DFT results

- Ta<sub>2</sub>Si (ditantalum silicide) (No. 189): DFT (r2SCAN) strain ε of the best symmetry-retaining coincidence lattice with ZnO(0001) 8.1 %, minimal coincident interface area (MCIA) with ZnO(0001) at 2% tolerance 163 Å², epitaxial strain on ZnO(0001) (best simple symmetry-preserving lattice match) 8.1 %, epitaxial strain on ZnO(0001) (best simple match) 8.1 %
- Ir<sub>2</sub>Si (No. 189): DFT (r2SCAN) strain ε of the best symmetry-retaining coincidence lattice with ZnO(0001) 4.8 %, minimal coincident interface area (MCIA) with ZnO(0001) at 2% tolerance 181 Å², epitaxial strain on ZnO(0001) (best simple symmetry-preserving lattice match) 4.8 %, epitaxial strain on ZnO(0001) (best simple match) 4.8 %
- Ta<sub>3</sub>CoB<sub>5</sub> (No. 189): DFT (r2SCAN) strain ε of the best symmetry-retaining coincidence lattice with ZnO(0001) 0.60 %, minimal coincident interface area (MCIA) with ZnO(0001) at 2% tolerance 18 Å², epitaxial strain on ZnO(0001) (best simple symmetry-preserving lattice match) 0.60 %, epitaxial strain on ZnO(0001) (best simple match) 0.60 %